Crystal  Symmetry  Case  Theory  Energy relative to the unstrained cell [meV/atom]  Mean in-plane stress, positive in tension [GPa]
tetragonal ordered BeZn₀.₅Hg₀.₅S₂  P4̄2m  +1% biaxial strain in the (001) plane, other dimensions held  GGA-PBEsol  1.896  1.669
ZnGaAlS2O2  C2  +2% biaxial strain in the (001) plane  DFT-LDA  7.109  3.517